DFT results

Crystal; Case; Theory; Remark; Result
the reaction C2H4* → CH2CH* + H* on Rh(111) precovered with 6.0 CH3C per nm²; 1.01 nm² cell; harmonic transition-state theory on RPBE//rev-vdW-DF2; the reactant is unbound in this method, so this means little; "log10 of the forward rate constant in s⁻¹ (200 °C) 5.8; log10 of the forward rate constant in s⁻¹ (300 °C) 7.0; log10 of the forward rate constant in s⁻¹ (400 °C) 7.8"
reaction AlH(CH3)2* → Al(CH3)2* + H* on Al-terminated θ-CuAl2(001) precovered with 2.2 acac per nm²; 1.83 nm² cell, acac: acetylacetonate; harmonic transition-state theory on RPBE//rev-vdW-DF2; "the surface itself rearranges; the layer has a lower arrangement that the search missed; counts from the reactant's rearranged layer"; log10 of the backward rate constant in s⁻¹ (300 °C, per site at unit coverages) 13.1
reaction of H3PO4 with In(OH)2(H2O)–OIn(OH)2(H2O) (model compound for In2O3) that cleaves the In–O linkage in aqueous solution; 3 additional explicit water molecules, 1 M etchant, pathway in which the metal first binds the incoming group; ωB97M-V/SMD//B3LYP-D4; "this method missed its lab check; includes the metal's uptake of water; the metal may hold too few waters; forms with a further bridge, which can be much lower, were left out"; "electronic energy of the third intermediate relative to the separated reactants (with the bond whole and a new group other than water on the metal) -187.8 kJ/mol; electronic energy of the fourth transition state relative to the separated reactants (In-O breaks) -157.0 kJ/mol; electronic energy of the product complex relative to the separated reactants -163.1 kJ/mol"
SiO2 (amorphous, dried, strained and exposed Si, free OH: 1.4/nm²); "Cl atom (in Cl5Ta; bonded to Ta; Cl-Ta 2.32 Å; one of 3 alike) of reacted TaCl5 (inserted into a surface Si-O bond), areal coverage of 0.69 per square nanometer"; r2SCAN+rVV10; "one small patch, and a learned potential made the glass; the surface is metastable, as it has a lower form; other products may be lower"; height above the adsorbate-free surface's top heavy atom 1.7 Å